Sc4IrGe8 (Pmm2); DFT-r2SCAN; permittivity at 633 nm (ε1) 0.45; permittivity at 633 nm (ε2) 21
SrAuZn2Sn (Imm2); DFT-r2SCAN; permittivity at 633 nm (ε1) -12; permittivity at 633 nm (ε2) 25